Calculated properties

We ran RPBE on r2SCAN geometries on the recoil ejection of F from the surface of clean Si(100)-p(2×2) buckled-dimer surface after addition of 8.5 F atoms per nm² (F knocked outward at 0° to the surface normal, no atom higher, 1 F-Si bond to the substrate, 1.18 nm² supercell at 0 K) (remark: the same calculation in r2SCAN missed its lab check on differences between elements' cohesive energies) and found that its frozen-atom removal energy (to take neutral F far away with every atom frozen) is 5.47 eV.
We ran HSE06 on r2SCAN geometries on the recoil ejection of NH2 from the surface of NH2/NH-terminated amorphous Si3N4 after structural rearrangement (COM kick to NH2 along the outward normal, 1 N-Si bond to slab, group's N at depth 0.75 Å from topmost atom, A_cell = 1.16 nm², T = 0 K) (remark: not checked against measurements; a learned potential made the glass) and found that its frozen-atom removal energy (to take neutral NH2 far away with every atom frozen) is 5.03 eV.
We ran DFT (r2SCAN) on the recoil ejection of Si(OH)2 from the surface of α-quartz SiO2(0001) with 9.7 geminal silanols per nm² (whole Si(OH)2 group kicked along the outward surface normal, 2 Si–O bonds to the surface, group's Si atom 1.00 Å below the topmost atom, 1.44 nm² cell, 0 K) (remark: not checked against measurements) and found that its frozen-atom removal energy (to take neutral Si(OH)2 far away with every atom frozen) is 11.96 eV.
When the recoil ejection of Cl from the surface of chlorinated monoclinic HfO2(-111), with 2.3 terminal Cl and 6.9 bridging Cl per nm² (kick along the outward normal to the Cl atom, which has 1 Cl-Hf bond to the surface and is outermost, 1.31 nm² cell at 0 K) is calculated with DFT (r2SCAN) (remark: not checked against measurements), the frozen-atom removal energy (to take neutral Cl far away with every atom frozen) is 5.28 eV.
We ran PBEsol on r2SCAN geometries on the recoil ejection of SiF3 from the surface of Si0.5Ge0.5(100)-(2×1), with one H on each dimer atom, then modified (H replaced by F: 4.9 per nm²) (COM kick to SiF3 along the outward normal, 1 Si-Ge bond to slab, group's Si at depth 0.89 Å from topmost atom, A_cell = 1.22 nm², T = 0 K) (remark: not checked against measurements) and found that its frozen-atom removal energy (to take neutral SiF3 far away with every atom frozen) is 2.92 eV.
When the recoil ejection of Cl from the surface of initially bare TiN(100), then modified (N replaced by 3 Cl: 1.4 per nm²) (kick along the outward normal to the Cl atom, which has 1 Cl-Ti bond to the surface and is outermost, 0.71 nm² cell at 0 K) is calculated with RPBE on r2SCAN geometries (remark: not checked against measurements), the frozen-atom removal energy (to take neutral Cl far away with every atom frozen) is 3.83 eV.
We ran r2SCAN+rVV10 on r2SCAN geometries on the recoil ejection of As from the surface of bare GaAs(110) slab (As recoil perpendicular to and away from the surface, outermost site, 3 As–Ga surface bonds, cell area 1.35 nm², 0 K) (remark: not checked against measurements) and found that its frozen-atom removal energy (to take neutral As far away with every atom frozen) is 5.92 eV.
When the recoil ejection of CuCl from the surface of (110)-oriented copper with 1.4 × 10¹⁴ chlorine atoms/cm² added to its bare surface (kick along the outward normal to the group CuCl as a whole with ligands that it shared with its neighbours, which has 7 Cu-Cu and 1 Cl-Cu bonds to the surface and whose Cu lies 1.83 Å below the highest atom, 0.72 nm² cell at 0 K) is calculated with DFT (r2SCAN) (remark: this method missed its lab check on differences between elements' cohesive energies), the frozen-atom removal energy (to take neutral CuCl far away with every atom frozen) is 4.36 eV.